Calculated properties

When orthorhombic BaCaZr2O6 (space group Imm2, #44) (-1.5% uniaxial strain parallel to [100]) is calculated with PET-OMat-S (machine-learned potential), the volume is 14.2 Å³/atom.